Computed values

NiSeS5F2 [P1] by DFT (LDA) => enthalpy of mixing ΔH_mix from the P-1 end members NiS6F2 and NiSe6F2 9.139 meV atom⁻¹